Computed values

* vanadium iron boride (VFe₃B₄) (space group Pmmn, orthorhombic): r2SCAN meta-GGA G-modulus 192 GPa, E 460 GPa
* Bi₁₀Ge₄O₂₃ (space group P1, triclinic): r2SCAN meta-GGA G-modulus 36 GPa, E 90 GPa
* cesium iridium silicide (CsIr₂Si₂) (space group I4/mmm, tetragonal): r2SCAN+rVV10 G-modulus 35 GPa, E 86 GPa
* calcium titanium technetium oxide (Ca₇Ti₈TcO₂₄) (space group Pm, monoclinic): r2SCAN meta-GGA G-modulus 95 GPa, E 239 GPa
* YRh3Sn2 (space group P6/mmm): r2SCAN meta-GGA G-modulus 79 GPa, E 202 GPa
* niobium vanadium oxide (Nb₃V₅O₂₀) (space group P4, tetragonal): r2SCAN meta-GGA G-modulus 43 GPa, E 96 GPa
* F₅LiOTe (space group P1, triclinic): r2SCAN+rVV10 G-modulus 20 GPa, E 47 GPa
* intermetallic CoRu (space group Pmma, orthorhombic): r2SCAN meta-GGA G-modulus 132 GPa, E 336 GPa
* cobalt hafnium germanide (Co₂HfGe) (space group P6₃/mmc, hexagonal): r2SCAN meta-GGA G-modulus 94 GPa, E 236 GPa
* AlTi2Nb26S48 (space group P-31m): r2SCAN meta-GGA G-modulus 56 GPa, E 134 GPa
* nickel gallium silicide (Ni₃GaSi₅) (space group C2/c, monoclinic): r2SCAN meta-GGA G-modulus 78 GPa, E 202 GPa
* intermetallic Y₂Ru₂In (space group P4/mbm, tetragonal): r2SCAN meta-GGA G-modulus 34 GPa, E 92 GPa
* titanium iridium platinum germanide (Ti₈IrPt₇Ge₈) (space group F4̄3m, cubic): r2SCAN meta-GGA G-modulus 58 GPa, E 156 GPa
* CdO₆PbTe (space group P3̄1c, trigonal): r2SCAN meta-GGA G-modulus 44 GPa, E 118 GPa
* strontium ruthenium oxide (Sr₃Ru₂O₉) (space group R3̄m, rhombohedral): r2SCAN meta-GGA G-modulus 56 GPa, E 146 GPa
* titanium niobium boride (Ti₃Nb₇B₂₀) (space group Pmmm, orthorhombic): r2SCAN meta-GGA G-modulus 237 GPa, E 557 GPa